formula & symmetry & case & theory & average distance between the defect O atom and 2 neighboring W atoms [angstrom] & total spin magnetic moment [Bohr magnetons] \\
\hline
2H-WSe2 & P6_3/mmc & Ta_W–O_Se center, 2H structure with measured lattice constants, Cs-symmetric defect in charge state -1 & r2SCAN meta-GGA & 2.069 & 0 \\